Calculated properties

Calculations on the (11-20) surface of Y4PdCu2Zn (R-3m) (9.8 Å film) with r2SCAN yield a density of states within about 0.2 eV of the Fermi level of 0.816 states/eV per atom.
Calculations on orthorhombic HfSnGe2O8 (100) (Cmmm) (9.7 Å thin film) with HSE06 yield an ionization energy of 8.81 eV.
Calculations on triclinic Li4Si2Se3S3 (P1) with PBEsol yield a static dielectric constant of 7.7.
With PET-MAD-S 1.6+D3(BJ) (machine-learned potential), we obtain for trigonal Cs2SnCl6 (10-10) (P-3m1) (18.7 Å thin film) a surface energy of 0.20 J/m².
Calculations on orthorhombic Pd2Ni (001) (Immm) (12.2 Å thin film) with PBEsol yield a surface energy of 2.08 J/m².
With r2SCAN, we obtain for the neutral V(C) defect (site 1 of 4) in monoclinic Hf3Ta4C7 (C2/m) (42-site supercell) a density of states within about 0.4 eV of the Fermi level of 0.220 states/eV per atom.
With PBEsol, we obtain for trigonal BaPdSbO6 (P312) (remark: without LO-TO splitting) a highest zone-center phonon of 620 cm⁻¹.
With HSE06, we obtain for monoclinic InGaP2 (010) (Cm) (6.0 Å thin film) a mean distance to the nearest neighbour of 2.396 Å, a distance between the film's outermost nuclei of 4.538 Å and a shortest distance between two atoms of 2.320 Å.